Formula	Space group	Case	Functional	Remark	Total (electronic + ionic) dielectric constant
ordered Mg0.75Hg0.25O	No. 65	-	PBEsol	doubtful	20.4
Ag4 As1 O12 P1 Ta2	No. 1	-	PBEsol	-	14.1
Al1 As3 Ga3 P1	No. 25	under biaxial strain of +1.5% in the (001) plane	r²SCAN	-	12.4
alpha-PbBiVO5	-	external pressure of 10 GPa	r²SCAN	-	26.0